YRh4In3 (space group R-3m)
functional: r2SCAN meta-GGA
elastic tensor component C11: 244 GPa
elastic tensor component C12: 117 GPa
elastic tensor component C13: 102 GPa
elastic tensor component C33: 256 GPa
elastic tensor component C44: 45.5 GPa
elastic tensor component C14: -18.8 GPa

La2CoPt3Ge4 (space group P-4m2)
functional: r2SCAN meta-GGA
elastic tensor component C11: 202 GPa
elastic tensor component C12: 69.6 GPa
elastic tensor component C13: 108 GPa
elastic tensor component C33: 185 GPa
elastic tensor component C44: 63.2 GPa
elastic tensor component C66: 36.8 GPa